Simulation summary

At the r²SCAN+U level, Rb2Co3AcF12 (R-3, rhombohedral) shows an average QTAIM charge of Rb of 0.93 e, an average QTAIM charge of Co of 1.72 e, an average QTAIM charge of Ac of 2.50 e and an average QTAIM charge of F of -0.79 e.
According to r2SCAN, Ni8Ga2Si (C2/m) has an average QTAIM charge of Ni of -0.15 e, an average QTAIM charge of Ga of 0.39 e and an average QTAIM charge of Si of 0.40 e.
According to r2SCAN, V3W (Fm-3m, cubic) has an average QTAIM charge of V of 0.49 e and an average QTAIM charge of W of -1.48 e.
According to r2SCAN, CaNi2Si (R-3m, rhombohedral) has an average QTAIM charge of Ca of 1.39 e, an average QTAIM charge of Ni of -0.64 e and an average QTAIM charge of Si of -0.12 e.